Simulation summary

Calculations on CrTe$_{3}$ (P2$_{1}$/m) with rev-vdW-DF2 yield a mean distance from the Cr site to its 8 nearest neighbours of 2.847 Å. With r2SCAN, we obtain for V$_{8}$CrMo (C2/m) a mean distance from the Cr site to its 8 nearest neighbours of 2.564 Å. With r2SCAN, we obtain for TiAl$_{5}$TaCr$_{2}$ (Cm) a mean distance from the Cr site to its 8 nearest neighbours of 2.613 Å.